Computed values

According to r2SCAN meta-GGA, a P$_{\mathrm{N}}$ center (site 2 of 2) in AlTi$_{4}$N$_{3}$ MAX phase (16.7% P) has a calculated energy of the lowest unoccupied state relative to the highest occupied state of 0.000 eV.